Simulation summary

| Compound | Symmetry | System | Method | Remark | Result | measured |
|---|---|---|---|---|---|---|
| IrZr2 | I4/mcm, #140 | - | DFT-PBEsol | - | electronic density of states near the Fermi level (within about 0.2 eV) 1.191 states/eV per atom | - |
| ordered HgSe0.25Te0.75 | Cm, #8 | - | Stillinger-Weber (force field) | - | average volume per atom 32.2 Å3/atom | - |
| Ga2NAs | R3m, #160 | neutral interstitial oxygen atom, 28-atom cell | DFT-PBE | doubtful: the average over energy may be far from the value at the Fermi level itself, and can even change the other way | electronic density of states near the Fermi level (within about 0.4 eV) 0.075 states/eV per atom | - |
| TlCsClI (110) | P4mm, #99 | 10.2 Å film | DFT-r2SCAN | - | EA 1.87 eV | - |
| W | Im-3m, #229 | - | DFT (LDA) | - | electronic density of states near the Fermi level (within about 0.4 eV) 0.492 states/eV per atom; arithmetic mean of the Voigt and Reuss shear moduli 159.5 GPa; isotropic Young's modulus in the Voigt–Reuss–Hill (VRH) scheme 413.1 GPa; c11 567.5 GPa; c12 220.8 GPa; c44 150.9 GPa | shear modulus = 150 GPa (approximate), Young's modulus = 407 GPa (wire), C11 = 501 GPa (bcc), C12 = 206 GPa (single crystal), C44 = 160.83 GPa (cubic, single crystal, 297 K) |
| SnGeSi (010) | Cm, #8 | 4.2 Å film, hydrogen-capped | rVV10 | - | EA 3.25 eV | - |
| ordered InSe0.5S0.5 (100) | Pmn21, #31 | 4.0 Å film | HSE06@PBE | - | EA 3.93 eV | - |
| Ga2BaAs2 (010) | P21/c, #14 | 4.9 Å film | BLYP+D3 | - | theoretical bandgap 0.62 eV | - |
| Y3Pd4 | R-3 | Ni substituting for Pd (site 2 of 3), 1 in 16 | DFT-PBEsol | - | energy of substitution 1.12 eV | - |
| AlGaAu | - | (110) thin film, about 11 Å thick, with Sn for the outermost Al | r²SCAN+rVV10 | - | electronic density of states near the Fermi level (within about 0.2 eV) 0.340 states/eV per atom | - |
| TlTi3N | Pm-3m, #221 | neutral nitrogen vacancy, 35-atom cell | DFT-PBE | - | mean radial shift ⟨Δr⟩ of the defect's first neighbours (negative if inward) -0.040 Å; maximum change in position of a host atom 0.041 Å | - |
| Zn2HgCdSe4 | Pm, #6 | - | DFT (LDA) | - | enthalpy of formation -0.50 eV per atom | - |
| B1 ZrN (001) | - | 6.8 Å film | rev-vdW-DF2 | - | electronic density of states near the Fermi level (within about 0.2 eV) 0.369 states/eV per atom | - |
| Pt2Mo-type Ni2V (010) | - | 3.5 Å film | DFT-PBEsol | - | surface energy per unit area 3.23 J/m2 | - |
| Rh2MnO4 | I41/amd, #141 | - | DFT-PBEsol | - | largest local magnetic moment (spin contribution) 4.161 Bohr magnetons | - |
| Al2GaYN4 | P-42m, #111 | - | DFT-PBEsol | - | a-axis lattice constant 4.600 Å; cell length c 4.678 Å | - |